{"compound": "SOF2", "space_group": "P2_12_12_1", "method": "HSE06", "calculated minimum direct band gap [eV]": 6.69}
{"compound": "Ti3ScN4", "space_group": "Pm-3m", "method": "r2SCAN", "V/N [A^3/atom]": 9.9}
{"compound": "Ta2AcO6", "space_group": "Cmcm", "method": "r²SCAN+rVV10", "V/N [A^3/atom]": 14.1}
{"compound": "Zr2MgN3", "space_group": "Immm", "method": "r²SCAN+rVV10", "minimum plasma energy over polarizations [eV]": 4.26, "second-highest principal plasma energy divided by the highest": 0.88, "solar absorptivity of a planar surface [%]": 49, "visible light transmittance of a film 10 nm thick [%]": 73, "Q_LSP (−ε′/ε″) at 1064 nm": 6.17, "reflectivity at 1064 nm [%]": 87}
{"compound": "BaB3N3F2", "space_group": "P-1", "method": "r²SCAN+rVV10", "crystallographic density D_x [g/cm^3]": 3.69, "energy relative to the most stable decomposition products [meV atom⁻¹]": 36, "cohesive energy of the solid [eV per atom]": 6.43}
{"compound": "Cs2NaCu5Se6", "space_group": "P-4m2", "method": "r2SCAN", "crystallographic density D_x [g/cm^3]": 5.30, "energy relative to the most stable decomposition products [meV atom⁻¹]": 40, "cohesive energy of the solid [eV per atom]": 3.26, "density of states at the Fermi energy [per eV per atom]": 0.56}
{"compound": "ordered Hf0.75Ti0.25", "space_group": "P6_3/mmc", "method": "r2SCAN", "V/N [A^3/atom]": 21.1}
{"compound": "AlTi2O", "space_group": "P6_3/mmc", "method": "r²SCAN+rVV10", "shear modulus G [GPa]": 111, "elastic modulus (E) [GPa]": 273}
{"compound": "LuHfHO3", "space_group": "R3m", "system": "(11-20) surface", "method": "r2SCAN", "surface energy σ [J/m2]": 1.34}
{"compound": "Zn2Rb2As2Br", "space_group": "I4/mmm", "system": "(112) facet", "method": "r2SCAN", "surface energy σ [J/m2]": 0.31}
{"compound": "YbIr4Ge2P10", "space_group": "C2/m", "method": "r2SCAN", "remark": "with spin-orbit coupling", "energy relative to the most stable decomposition products [meV atom⁻¹]": 49}
{"compound": "SmN", "space_group": "P63mc", "method": "r2SCAN", "low-frequency dielectric constant": 22.4}
{"compound": "NbTa3ZrN6", "space_group": "P6_322", "method": "r2SCAN", "V/N [A^3/atom]": 11.3}
{"compound": "CsCuAl2Te4", "space_group": "Ama2", "method": "r²SCAN+rVV10", "shear modulus G [GPa]": 7.8, "elastic modulus (E) [GPa]": 20.7}
{"compound": "Nb8Bi2O7", "space_group": "I4/mmm", "method": "r2SCAN", "calculated bandgap [eV]": 0.00}
{"compound": "Ba2Pd", "space_group": "I41/amd", "system": "(101) surface", "method": "r2SCAN", "work function φ [eV]": 2.25}
{"compound": "Dy2Se3", "space_group": "Pnma", "method": "r2SCAN", "remark": "4f levels left out", "calculated Kane parameter E_p for the transition across the lowest direct bandgap [eV]": 0.00}
{"compound": "GaAgGe2AsP3", "space_group": "P1", "method": "r2SCAN", "V/N [A^3/atom]": 21.3}
{"compound": "PtTa2C", "space_group": "P6_3/mmc", "method": "r2SCAN", "calculated bandgap [eV]": 0.00}
{"compound": "Sr6La3Ga2GeV6O27", "space_group": "P-31m", "system": "(20-21) surface", "method": "r2SCAN", "surface energy σ [J/m2]": 1.10}
{"compound": "HgMg2As2", "space_group": "I4_1/acd", "system": "(101) facet", "method": "r2SCAN", "surface energy σ [J/m2]": 0.60}
{"compound": "V5O6", "space_group": "P-1", "method": "r²SCAN+U", "crystallographic density D_x [g/cm^3]": 5.14, "energy relative to the most stable decomposition products [meV atom⁻¹]": -7}
{"compound": "TiCs2O3", "space_group": "Cmce", "method": "r2SCAN", "V/N [A^3/atom]": 22.7}
{"compound": "AlGaMg2Li2N4", "space_group": "P2_1", "method": "r²SCAN+rVV10", "formation energy per atom [eV per atom]": -0.95}